CaH2PbO2Br2 (Cm, no. 8) | r²SCAN+rVV10 | mean electron mass 0.56 m_e
TaNb3V2C3 (P3m1, no. 156), neutral point defect Nb_Ta, 36-atom cell, chemical potentials of the pure elements | MACE-MPA-0 (machine-learned potential) | defect formation energy 0.25 eV